1. corundum-type Mg4Ta2O9 [P-3c1]: G0W0@r²SCAN calculated band gap by G0W0 6.94 eV
2. Au2Hf5B8 [P-3m1]: PBEsol shear modulus 145 GPa, Young's modulus 355 GPa